NbWSi4 (C2/m, no. 12) / optB88-vdW / density of states within about 0.4 eV of the Fermi energy 0.266 states/eV per atom
Cu3Sn (Pmmn) / WC / density of states within about 0.4 eV of the Fermi energy 0.275 states/eV per atom